First-principles data

4H-silicon carbide in P63mc, F interstitial adjacent to a substitutional vanadium impurity at the Si site, 4H polytype, charge +1, spin 1/2, on the quasi-cubic site of Si, about C1 symmetry, nucleus: C with 4 Si at 1.96 to 1.98 Å and 1 V at 2.14 Å, 2.14 Å from the atom with the most spin by HSE06 => isotropic HFCC for ¹³C -5.52 MHz, dipolar ¹³C hyperfine coupling constant T (A∥ = a_iso + 2T) 3.84 MHz, integrated spin magnetization in the atom's Voronoi volume 0.033 electrons, local p-channel spin population (PAW-sphere projection) 0.012 electrons